According to r2SCAN on r2SCAN+rVV10 geometries, a surface Hf atom (bonded to 3 O and 4 F, and to F of the adsorbate; 2.2 Å below the adsorbate-free surface's top heavy atom) beside intact adsorbed CHF3 on fluorinated monoclinic HfO2(-111) surface (18.3 F/nm²) (coverage 0.76 per nm²) (remark: the surface is metastable, as it has a lower form) has a Bader charge of Hf (ground state) of 2.71 e and a Bader charge of Hf (with the core hole, counting its charge) of 2.90 e.